half-Heusler ErNiSb (F4̄3m, No. 216), (001) in-plane biaxial strain of -2.25% by r²SCAN → average vF 0.188 10⁵ m/s, spin polarisation near the Fermi level -98.88 %, highest spin moment of any atom 2.892 μ_B
Cr₂FeRuN (P4/mmm, No. 123) by r²SCAN+rVV10 → average DOS within approximately ±0.2 eV of the Fermi level 1.108 states/eV per atom